PbBi2O6 (P-31m): theory against experiment

Band gap: calculated: DFT-LDA 0.47 eV; rSCAN 0.89 eV; HLE17 0.66 eV; r2SCAN meta-GGA 0.70 eV; HSE06 hybrid DFT 1.25 eV; DFT (PBEsol) 0.39 eV; LAK 0.74 eV; HSE12 1.49 eV; r2SCAN-L 0.57 eV; PBEsol+U 0.50 eV; DD-r2SCANH with spin-orbit coupling 1.67 eV; WC 0.50 eV; SCAN 0.64 eV; AM05 0.49 eV | lab: 1.92 eV (PbSb2O6 type)